Q: What does ωB97M-V/SMD//B3LYP-D4 give for the aqueous Al(OH)F(H2O)-NHAl(OH)2(H2O) + H3PO4 reaction (Al–N cleavage, AlN cluster model) (3 additional explicit waters, etchant concentration 1 mol/L, via initial coordination of the entering group to the metal) (remark: this method missed its lab check; no saddle was found, so a constrained structure stands in for it; includes the metal's uptake of water; the metal may hold too few waters; forms with a further bridge, which can be much lower, were left out)?
A: The electronic energy of the second transition state (Al–N bond breaking) with respect to the isolated reactants is -75.9 kJ/mol.

Task: estimate the ωB97M-V/SMD//B3LYP-D4 result for nucleophilic cleavage of the Si–Cl bond in Si(SiH3)3–Cl (a cluster model for Si following a halogen etch) by the F⁻ anion in aqueous media (6 additional explicit water molecules, 1 M etchant, associative mechanism) (remark: this method missed its lab check; no saddle was found, so a constrained structure stands in for it).
Answer: electronic energy of the second transition state (Si–Cl bond breaking) with respect to the isolated reactants -80.5 kJ/mol

Task: estimate the ωB97M-V/SMD//B3LYP-D4 result for the breaking of the silicon–silicon bond in SiH3-SiH3 (a molecular model of silicon) by the HF2⁻ ion in water (2 additional explicit water molecules, 1 M etchant, associative mechanism) (remark: this method missed its lab check; no saddle was found, so a constrained structure stands in for it).
Answer: electronic energy of TS2 (Si–Si bond cleavage) relative to separated reactants 57.2 kJ/mol

Q: What does ωB97M-V/SMD//B3LYP-D4 give for the aqueous oxidation of the Si-C bond of Si(OSiH3)2(OH)-CH3 (a cluster model of a low-k organosilicate) by H2O2 with F⁻ (3 further explicit waters, etchant at 1 mol/L, its parts already together, multistep oxidation) (remark: this method missed its lab check; probably too high, as this functional overestimates saddles with a long O-O bond)?
A: The ΔE_TS2 vs. isolated reactants, C-O formation + Si-C scission + O-O scission + H transfer is 88.7 kJ/mol.